DFT results

Calculations on K<sub>4</sub>Pa<sub>3</sub>NpN<sub>8</sub> (space group R-3m) with DFT (r2SCAN) yield an avg. Bader charge (K) of 0.77 e, an avg. Bader charge (Pa) of 2.51 e, an avg. Bader charge (Np) of 2.24 e and an avg. Bader charge (N) of -1.61 e. Calculations on C<sub>9</sub>H<sub>6</sub>N<sub>2</sub>O<sub>5</sub> (space group P-1) with r2SCAN+rVV10 yield an avg. Bader charge (C) of 0.79 e, an avg. Bader charge (H) of 0.25 e, an avg. Bader charge (O) of -1.18 e and an avg. Bader charge (N) of -1.33 e. With DFT (r2SCAN), we obtain for ZnF<sub>3</sub> (space group Pm-3m) an avg. Bader charge (Zn) of 1.80 e and an avg. Bader charge (F) of -0.60 e. With DFT (r2SCAN), we obtain for PdCu<sub>2</sub>Ag (space group Fm-3m) an avg. Bader charge (Pd) of -0.34 e, an avg. Bader charge (Cu) of 0.19 e and an avg. Bader charge (Ag) of -0.05 e. Calculations on BaGaBi (space group P6<sub>3</sub>mc) with r2SCAN+rVV10 yield an avg. Bader charge (Ba) of 1.22 e, an avg. Bader charge (Ga) of -0.30 e and an avg. Bader charge (Bi) of -0.92 e. Calculations on Ba9Ta2(N3)N9 (space group P-1) with DFT (r2SCAN) yield an avg. Bader charge (Ba) of 1.37 e, an avg. Bader charge (Ta) of 2.28 e and an avg. Bader charge (N) of -1.40 e. Calculations on Sr<sub>2</sub>Ca<sub>2</sub>Pt<sub>3</sub> (space group R-3m) with DFT (r2SCAN) yield an avg. Bader charge (Sr) of 1.27 e, an avg. Bader charge (Ca) of 1.35 e and an avg. Bader charge (Pt) of -1.74 e. Calculations on Pb<sub>2</sub>LaAgS<sub>4</sub> (space group Cmcm) with r2SCAN+rVV10 yield an avg. Bader charge (Ag) of 0.34 e, an avg. Bader charge (Pb) of 1.06 e, an avg. Bader charge (La) of 1.93 e and an avg. Bader charge (S) of -1.10 e. Calculations on Mn2FeAlO6 (space group P1) with r2SCAN+U yield an avg. Bader charge (Mn) of 1.84 e, an avg. Bader charge (Fe) of 1.90 e, an avg. Bader charge (Al) of 2.59 e and an avg. Bader charge (O) of -1.36 e. With DFT (r2SCAN), we obtain for Hf<sub>4</sub>O (space group Fdd2) an avg. Bader charge (Hf) of 0.38 e and an avg. Bader charge (O) of -1.51 e. With r2SCAN+rVV10, we obtain for Hg4PaI5 (space group I4/m) an avg. Bader charge (Hg) of 0.01 e, an avg. Bader charge (Pa) of 2.09 e and an avg. Bader charge (I) of -0.42 e. With r2SCAN+U, we obtain for Li<sub>3</sub>FeHP<sub>2</sub>O<sub>8</sub> (space group P-1) an avg. Bader charge (Li) of 0.91 e, an avg. Bader charge (Fe) of 1.54 e, an avg. Bader charge (H) of 0.65 e, an avg. Bader charge (P) of 3.87 e and an avg. Bader charge (O) of -1.58 e.